formula & symmetry & case & theory & remark & result & lab value \\
\hline
Sc$_4$AlInN$_6$ & Pm & - & r²SCAN+D3(BJ)-ATM & doubtful: it includes the strain energy of another functional's geometry & formation energy per atom -1.66 eV atom⁻¹ & - \\
tricobalt tetrasulfide (Co$_3$S$_4$) & I4$_1$/amd & aluminum-for-cobalt substitution (Al$_{\mathrm{Co}}$) (6-fold site), sublattice concentration 1/12 & r2SCAN & doubtful: the cells may differ in a second way, such as a distortion that only some of them made, so their differences needn't come from the stated change & substitution energy E$_{sub}$ -1.04 eV & - \\
Sc$_2$AlN$_3$ & P-3m1 & (10-10) face, 10.8 Å slab & PBE & - & average nearest-neighbor distance 2.037 Å; slab thickness between the outermost nuclei 9.474 Å; shortest interatomic distance 1.892 Å & - \\
PtNiSi$_2$ & Pmn2$_1$ & - & PBEsol & - & atomic volume 13.4 Å3/atom & - \\
CdZnSe2 & P3m1 & (11-20) surface, 8.3 Å film & PBEsol & - & VBM depth below vacuum 5.83 eV & - \\
HfPtSi & Pnma & (001) face, 11.3 Å slab & PBE & - & work function φ 4.12 eV & - \\
AgPb & Pm-3m & (110) face, 10.3 Å slab & PBEsol & - & N(E) within ~0.2 eV of E$_F$ 0.513 states/eV per atom & - \\
ordered AlAs$_{0.5}$Sb$_{0.5}$ & P3m1 & (11-20) face, 8.4 Å slab & PBE & - & E$_{surf}$ 0.47 J m⁻² & - \\
MgCr2Se4 & Fd-3m & - & MACE-MPA-0 (machine-learned potential) & - & longitudinal sound velocity v$_l$ (polycrystalline) 4.396 km s⁻¹; shear sound speed (polycrystalline) 2.034 km s⁻¹; Debye temperature (elastic) 242.1 K & - \\
beta-Si3N4 & P63/m & C substituting for N (site 1 of 2), 1 in 24 & LDA & - & total magnetization of the cell 1 μ_B; maximum local spin moment 0.365 μ_B & - \\
TiW$_2$SSe$_5$ & - & two-dimensional crystal & PBE & - & electron affinity 5.08 eV & - \\
TaMo4 & R-3m & (0001) surface, 18.2 Å film & PBE & - & N(E) within ~0.2 eV of E$_F$ 0.678 states/eV per atom & - \\
ZrTaMoWSi$_8$ & P2 & - & PBEsol & - & theoretical density 7.524 g/cm^3; average nearest-neighbor distance 2.527 Å; unit-cell parameter a 6.009 Å; b 4.739 Å; unit-cell parameter c 6.021 Å; lattice angle β of the conventional cell 91.48 degrees & - \\
InGa$_3$TeSe$_3$ & P3m1 & phosphorus-for-selenium substitution (P$_{\mathrm{Se}}$) (site 2 of 3), sublattice concentration 1/12 & LDA & doubtful: it includes the strain energy of another functional's geometry & substitution energy E$_{sub}$ 1.57 eV & - \\
TiVSi4 & P21/m & Mo substituting for V, 1 in 4 & r2SCAN & doubtful: it includes the strain energy of another functional's geometry & substitution energy E$_{sub}$ 0.54 eV & - \\
disilicon dinitride oxide (Si$_2$N$_2$O) & Cmc2$_1$ & (010) face, 8.3 Å slab & HSE06 & - & electron affinity 3.07 eV & - \\
CoNi$_2$Al$_3$ & P-3m1 & - & r²SCAN+rVV10 & - & N(E) within ~0.2 eV of E$_F$ 0.642 states/eV per atom & - \\
LaPd$_2$Sb$_2$ & P4/nmm & (100) face, 9.4 Å slab & PBE & - & work function φ 4.10 eV & - \\
hexagonal GaVC2(11-20) slab & P63mc, no. 186 & 8.3 Å film & PBEsol & - & VBM depth below vacuum 4.54 eV & - \\
NaCuCl$_2$ & P3m1 & (11-20) face, 8.1 Å slab & PBE & - & VBM depth below vacuum 4.59 eV & - \\
Mg$_4$Zn$_3$O$_7$ & C2/m & neutral zinc monovacancy (V$_{\mathrm{Zn}}$) (site 2 of 2), 56 atoms per supercell & BLYP+D3 & doubtful: the moment doesn't fit the electron count, so bands are partly filled on this k-mesh & total magnetization of the cell 0.666 μ_B; maximum local spin moment 0.127 μ_B & - \\
InAlNSb & P3m1 & (11-20) face, 5.8 Å slab & PBE & - & work function φ 4.71 eV & - \\
PdNi$_4$ & C2/m & (100) face, 10.8 Å slab & LDA & doubtful: it includes the strain energy of another functional's geometry & E$_{surf}$ 2.82 J m⁻² & - \\
ilmenite-type magnesium titanate & - & (0001) face, 4.6 Å slab & PBEsol & - & calculated E$_g$ (direct) 3.502 eV & bulk MgTiO3 (R-3): band gap = 3.7 eV (298 K) \\